{"compound": "Nb5Ti", "space_group": "Cmmm", "system": "at 5 GPa", "method": "DFT-HSE06", "cell volume per atom [Å^3/atom]": 17}